Computed values

Compound & Space group & System & lab value & Method & Remark & Ionization potential (IP) [eV] \\
\hline
magnesia (MgO) & - & (110) surface, t$_{film}$ = 9.0 Å & MgO (Fm-3m): ionisation energy 9.1 eV (UPS) & revTPSS & - & 4.6 \\
anti-CdCl2-type cesium monoxide & - & (11-20) surface, t$_{film}$ = 14.4 Å & - & HSE06@PBE & - & 3.3 \\
α-cristobalite silicon dioxide & - & (001) surface, t$_{film}$ = 8.9 Å & SiO2 (amorphous): ionisation energy 9.4 eV & PBE & - & 8.1 \\
LuCuNI & P3m1, No. 156 & (11-20) surface, t$_{film}$ = 7.4 Å & - & PBEsol & - & 4.0 \\
lithium gallium sulfide (LiGaS$_2$) & R3m, No. 160 & (11-20) surface, t$_{film}$ = 5.4 Å & - & HSE06@PBE & - & 6.8 \\
In$_2$SeS & - & neutral S-on-Se antisite in a sheet, 36-atom simulation cell & - & PBE+D3 & doubtful & 6.3 \\
GaAlN2 & - & (11-20) film, about 8 Å thick, with In for the outermost Ga & - & RPBE & - & 5.1 \\
GaAl$_4$P$_4$As & R3m, No. 160 & (11-20) surface, t$_{film}$ = 7.8 Å & - & HSE06 & - & 6.1 \\